DFT results

* amorphous Ga2O3, Ga atom (bonded to 4 O; 3.80 Å from the defect) at an O vacancy holding two H (charge 0; as two H on metals; the missing O was bonded to 3 Ga; nearest metals Ga at 1.6 Å, Ga at 2.0 Å, Ga at 2.1 Å, Ga at 3.0 Å and Ga at 3.6 Å): r²SCAN (remark: not checked against measurements; a learned potential made the glass; with the core hole its sign may differ) initial-state Ga 1s binding-energy shift (relative to its element's mean in the defect-free film) -0.07 eV, initial-state Ga 1s binding-energy shift (relative to the same atom without the defect) 0.03 eV
* amorphous In-Ga oxide (In:Ga = 3:1), Ga atom (bonded to 4 O; to 5 O without the defect; 2.68 Å from the defect) at interstitial H (charge +1; as a hydroxyl; nearest metals Ga at 2.5 Å, In at 2.5 Å, Ga at 2.7 Å, In at 2.7 Å and Ga at 3.0 Å): r²SCAN (remark: not checked against measurements; a learned potential made the glass; includes a lasting rearrangement of the glass; without the cell's charged background, about 0.2 eV higher per unit of positive charge; with the core hole its sign may differ) initial-state Ga 1s binding-energy shift (relative to its element's mean in the defect-free film) -0.02 eV, initial-state Ga 1s binding-energy shift (relative to the same atom without the defect) 0.33 eV
* a-InGaZnO4 (cooling rate 3 K/ps), Ga atom (bonded to 4 O; 3.43 Å from the defect) at an O vacancy holding one H (charge -1; as H on metal; the missing O was bonded to 2 In and 2 Zn; nearest metals In at 1.7 Å, Zn at 1.9 Å, In at 2.1 Å, Zn at 2.4 Å and Ga at 3.4 Å): r²SCAN (remark: not checked against measurements; a learned potential made the glass; it may ionize in a larger cell; metals trap two of the electrons, and in HSE06 such forms are almost never as stable as charge +1; without the cell's charged background, about 0.2 eV higher per unit of positive charge; with the core hole its sign may differ) initial-state Ga 1s binding-energy shift (relative to its element's mean in the defect-free film) 0.14 eV, initial-state Ga 1s binding-energy shift (relative to the same atom without the defect) 0.23 eV
* amorphous Ga-Zn oxide (Ga:Zn = 1:1), Ga atom (bonded to 4 O; 3.61 Å from the defect) at an O vacancy (charge +2; the missing O was bonded to 2 Ga and 1 Zn; nearest metals Ga at 2.0 Å, Ga at 2.1 Å, Zn at 2.5 Å, Ga at 3.3 Å and Ga at 3.4 Å): r²SCAN (remark: not checked against measurements; a learned potential made the glass; without the cell's charged background, about 0.2 eV higher per unit of positive charge; with the core hole its sign may differ) initial-state Ga 1s binding-energy shift (relative to its element's mean in the defect-free film) 0.04 eV, initial-state Ga 1s binding-energy shift (relative to the same atom without the defect) 0.09 eV